Computed values

At the PBEsol+DMFT at 600 K with a fixed double counting, paramagnetic level, Fe4YAs2 (space group Pnnm, #58) (double counting: fixed, kelvin: 600) shows a DMFT gap in the paramagnetic phase of 0.0 eV, a DMFT mass enhancement 1/Z of 3.9, a DMFT electronic specific heat coefficient per formula unit of 172.0 mJ/(mol K²), a max. long-lived local moment m_z (DMFT, PM phase) of 1.8 μB and a largest equal-time local moment along one axis in DMFT of 2.32 μB.